rhombohedral double perovskite Ba<sub>2</sub>BiO<sub>6</sub>Ta | PET-OMAD-S (machine-learned potential) | cell volume per atom: 16 Å³/atom